Computed values

Tl2NaLaF6 (I4/m) was studied in HSE (remark: doubtful: it includes the strain energy of another functional's geometry), where its formation energy from the elements equals -2.96 eV atom⁻¹.